## AlCoCuTa(110) slab [No. 216], 10.5-Å-thick slab
r2SCAN+rVV10 results
surface energy: 2.58 J/m²

## HgS2Tl4(100) slab [No. 2], 7.8-Å-thick slab
HISS+SOC results
remark: doubtful: it includes the strain energy of another functional's geometry
surface energy: 0.16 J/m²

## V3Mo8 [C2/m], (100) surface, 9.4 Å film
HSE06 hybrid DFT results
remark: doubtful: it includes the strain energy of another functional's geometry
surface energy: 3.47 J/m²

## Pt2W(001) slab [No. 63], 6.8-Å-thick slab
HSE03 results
remark: doubtful: it includes the strain energy of another functional's geometry
surface energy: 2.14 J/m²

## FeTa2V(110) slab [No. 225], 10.8-Å-thick slab
r2SCAN meta-GGA results
surface energy: 2.83 J/m²

## C2HfTa(001) slab [No. 129], 9.0-Å-thick slab
HSE06 hybrid DFT results
remark: doubtful: it includes the strain energy of another functional's geometry
surface energy: 1.80 J/m²

## AlIn2Zr(100) slab [No. 139], 10.3-Å-thick slab
HSE06 hybrid DFT results
remark: doubtful: it includes the strain energy of another functional's geometry
surface energy: 1.42 J/m²

## Zr2PdAl2 [P4/mbm], (100) surface, 12.9 Å film
HSE06 hybrid DFT results
remark: doubtful: it includes the strain energy of another functional's geometry
surface energy: 2.01 J/m²

## Ni2SnZr(10-10) slab [No. 194], 11.0-Å-thick slab
HISS results
remark: doubtful: it includes the strain energy of another functional's geometry
surface energy: 2.28 J/m²

## Pd4PtTa2(100) slab [No. 12], 4.4-Å-thick slab
SOGGA results
remark: doubtful: it includes the strain energy of another functional's geometry
surface energy: 2.49 J/m²

## BiSTe(001) slab [No. 12], 16.9-Å-thick slab
DFT (PBEsol) results
remark: doubtful: the k-mesh, or the interpolation on it, may be too coarse
surface energy: 0.27 J/m²

## Al2MoO6(001) slab [No. 136], 17.1-Å-thick slab
r2SCAN meta-GGA results
surface energy: 1.55 J/m²